DFT results

At the r²SCAN level, the (221)[1-10] symmetric tilt grain boundary in C11b WSi2 shows a shortest Si-Si distance of 2.34 Å, a shortest Si-W distance of 2.41 Å and a shortest W-W distance of 2.96 Å. According to r²SCAN, MoSi2 [I4/mmm, no. 139] (C11b structure, uniaxial tension along [100], all other stress components relaxed) (remark: past the first instability in r2SCAN) has a shortest Si-Si distance (among the unstrained crystal's neighbours, at the highest stress) of 2.5 Å, a longest Si-Si distance (among the unstrained crystal's neighbours, at the highest stress) of 2.77 Å, a shortest Mo-Si distance (among the unstrained crystal's neighbours, at the highest stress) of 2.59 Å and a longest Mo-Si distance (among the unstrained crystal's neighbours, at the highest stress) of 2.72 Å. According to r²SCAN, the Σ3 (112)[1-10] symmetric tilt grain boundary in diamond-cubic Si (remark: a lower structure may exist) has a shortest Si-Si distance of 2.30 Å.